DFT results

compound	case	theory	remark	result
decomposition of adsorbed CH3C to adsorbed CH3 and adsorbed atomic carbon on the Mo(111) surface	-	harmonic transition-state theory on rev-vdW-DF2	this method missed its lab check on barriers	log10 of the forward rate constant in s⁻¹ at 200 °C 2.7; log10 of the forward rate constant in s⁻¹ at 300 °C 4.6; log10 of the forward rate constant in s⁻¹ at 400 °C 5.9; log10 of the site-normalized backward rate constant in s⁻¹ at unit coverages, 300 °C 4.3
single N-for-Ti substitution 0.8 Å under the mixed Si–Ti termination of TiSi(210)	axes b < c < a, N relaxes off the site	rev-vdW-DF2	this method missed its lab check on pure metals	substitutional impurity formation energy (μ_N set by gaseous NH3 minus 3/2 H2, μ_Ti by bulk solid Ti) 3.03 eV; ΔE_seg (this site minus the equivalent site at 5.1 Å depth) -0.67 eV